{"compound": "HgGeCl6", "system": "sheet", "method": "PBE+D3", "electron affinity [eV]": 4.9}
{"compound": "CdI2-type SnSe2", "system": "two-dimensional crystal, 1L nanosheet", "method": "r2SCAN", "electron affinity [eV]": 5.2, "observed": "SnSe2 (P-3m1): electron affinity 5.18 eV (n-type)"}
{"compound": "BiCdS2Br(010) surface", "space_group": "C2/m", "system": "d_slab = 8.0 Å", "method": "LDA", "electron affinity [eV]": 4.6}
{"compound": "akimotoite (MgSiO3)", "space_group": "R-3", "system": "(11-20) slab, d_slab = 7.1 Å", "method": "HSE06@PBE", "electron affinity [eV]": 2.6}